First-principles data

Ba2LuMoO6 (Immm) / r2SCAN+U / energy of formation -3.1 eV/atom
Pd$_9$In (Cmmm) / PBE / volume 16 Å³/atom
NiCrF$_6$ (R-3) / r2SCAN+U / calculated least direct gap 1.13 eV
Na$_5$NbO$_5$ (C2/c) / HSE06 / calculated band gap 4.2 eV